Calculated properties

NbN$_{2}$F$_{4}$ (P-1) by LDA -> DOS within ~0.2 eV of E$_{F}$ 0.586 states/eV per atom
FrKBr2 (R-3m) by r2SCAN -> atomic volume 43.4 A^3/atom
CaBi (P6$_{3}$/mmc) by PET-OMat-S (machine-learned potential) -> atomic volume 35.5 A^3/atom
SiH$_{3}$I (Pmn2$_{1}$), at p = 4.5 GPa by HSE06+D3 -> calculated E$_{g}$^dir 3.351 eV
ZrWC (P-62m) by WC -> calculated E$_{g}$ 0.00 eV
Sn$_{5}$SSe$_{3}$Te (R3m) by SevenNet-l3i5 (machine-learned potential) (remark: without LO-TO splitting) -> highest-frequency Γ mode without LO–TO splitting 188 1/cm
VMo$_{2}$ (P-3m1) by PBEsol (remark: without LO-TO splitting) -> highest-frequency Γ mode without LO–TO splitting 263 1/cm
CrRh (Pmma), at p = 2 GPa by BLYP -> DOS within ~0.2 eV of E$_{F}$ 1.150 states/eV per atom, ⟨v$_{F}$⟩ 3.206 10⁵ m/s
calcium arsenide (P-3m1) by PBEsol (remark: doubtful) -> ⟨ε$_{∞}$⟩ 8.653, polarization-averaged long-wavelength refractive index 2.942
B$_{2}$NP (P-4m2), at p = 2 GPa by r2SCAN -> lowest zone-center optical phonon frequency (negative if imaginary) 271.0 1/cm, κ$_{l}$,avg (300 K) 87.68 W m-1 K-1, κ$_{L}$ perpendicular to c at 300 K 95.94 W m-1 K-1, c-axis component of the lattice thermal conductivity tensor at 300 K 71.17 W m-1 K-1, mean phonon thermal conductivity κ$_{ph}$ at 300 K, excluding phonon-isotope scattering 92.73 W m-1 K-1
TiZn$_{2}$Si (P4/mmm), biaxially strained by -1% in the (001) plane by r2SCAN -> lowest zone-center optical phonon frequency (negative if imaginary) 156.9 1/cm
TiNbSiC (P6$_{3}$mc) by PBEsol+DMFT -> largest persistent d-electron local moment in the paramagnet 0.086 μ_B, maximum equal-time d-shell moment 1.692 μ_B, quasiparticle mass enhancement 1/Z 1.086
GeHfO$_{3}$ (P2$_{1}$/m) by PBEsol (remark: doubtful) -> electron band mass 0.84 mₑ
In$_{4}$BAs$_{2}$PSb$_{2}$ (Cm) by MACE-MPA-0 (machine-learned potential) -> lowest zone-center optical phonon frequency (negative if imaginary) 46.34 1/cm
Ta$_{2}$Ni$_{4}$Al$_{3}$Ge$_{3}$ (I4/mmm) by PBEsol -> DOS within ~0.4 eV of E$_{F}$ 0.338 states/eV per atom, ω$_{max}$(Γ) of the simulation cell 324.3 1/cm, mixing enthalpy with respect to P4/mmm TaNi$_{2}$Al$_{3}$ and P4/mmm TaNi$_{2}$Ge$_{3}$ -25.61 meV atom⁻¹
Rb$_{2}$SnF$_{2}$Cl$_{4}$ (C2/m) by AM05 (remark: without LO-TO splitting) -> highest-frequency Γ mode without LO–TO splitting 509 1/cm
Y$_{6}$Zn$_{2}$AlIn$_{3}$ (I4mm) by HSE06 -> DOS within ~0.4 eV of E$_{F}$ 0.434 states/eV per atom
MgNbCu$_{4}$ (F-43m) by PET-MAD-S 1.6 (machine-learned potential) -> lowest zone-center optical phonon frequency (negative if imaginary) 95.27 1/cm
In$_{4}$AlAs$_{2}$Bi$_{3}$ (Imm2) by PBEsol -> lowest zone-center optical phonon frequency (negative if imaginary) 16.08 1/cm
BaSnTe$_{2}$ (R-3m), constrained to the SrSnTe$_{2}$ lattice by PBEsol -> calculated E$_{g}$^dir 1.129 eV
Ag4ICl3 (Pm-3m) by PBEsol -> longitudinal wave speed c$_{L}$ in a polycrystal 3.286 km/s, transverse sound velocity v$_{t}$ of the polycrystalline aggregate 1.290 km/s, θ$_{D}$ from the mean sound velocity 155.1 K
CoPt3Al4 (R3), at 3 GPa by EAM (force field) (remark: without LO-TO splitting) -> highest-frequency Γ mode without LO–TO splitting 332 1/cm
MgWRh$_{2}$ (P4/mmm) by PET-OMat-S (machine-learned potential) -> incompressibility 166 GPa
YRhIn2 (Cmcm) by PBEsol -> G$_{Hill}$ 31.80 GPa, Young's modulus (Voigt–Reuss–Hill average) 86.20 GPa, Poisson's ratio from the Hill-averaged bulk and shear moduli 0.355, longitudinal wave speed c$_{L}$ in a polycrystal 4.134 km/s, transverse sound velocity v$_{t}$ of the polycrystalline aggregate 1.958 km/s, θ$_{D}$ from the mean sound velocity 237.4 K
VMnAl2 (F-43m) by RPA@PBEsol (remark: doubtful: it includes the strain energy of another functional's geometry) -> E$_{form}$ -0.25 eV/atom
Al$_{2}$InGa (P4/mmm) by HSE06 -> atomic volume 19.4 A^3/atom
LiCuIn2Te4 (I-42m) by r2SCAN -> crystallographic density D$_{x}$ 5.319 g cm⁻³, ⟨d$_{NN}$⟩ 2.664 Å, lattice parameter a 6.338 Å, unit-cell parameter c 12.60 Å, average nearest-neighbor distance at the 4-coordinate Li site 2.734 Å
Rb$_{2}$Te$_{5}$ (C2/m) by WC -> calculated E$_{g}$^dir 0.553 eV
Ta$_{2}$MoN$_{3}$ (R32), +2% [0001] uniaxial strain by r2SCAN -> DOS within ~0.2 eV of E$_{F}$ 0.393 states/eV per atom, strain energy 8.775 meV atom⁻¹, σ$_{uniaxial}$ (tensile > 0) 13.43 GPa
CdZnTe2 (R3m) by Stillinger-Weber (force field) -> atomic volume 31.0 A^3/atom
V2Au (C2/m), -1.6% uniaxial strain along [001] by HSE06 -> calculated E$_{g}$ 0.00 eV
Ag$_{5}$In (R32) by r2SCAN -> ρ$_{0λ}$ along c 11.46 10⁻¹⁶ Ω m²